Simulation summary

formula, symmetry, system, theory, remark, result
In3As2Sb, "P3m1, no. 156", "neutral antisite In on the Sb sublattice (InSb), 24-atom supercell, referenced to the pure elements", revTPSS, doubtful: it includes the strain energy of another functional's geometry, E_f 1.13 eV
wurtzite magnesium selenide(11-20) slab, -, 4.2 Å thick film, PET-OMAD-S (machine-learned potential), -, surface energy 0.41 J m-2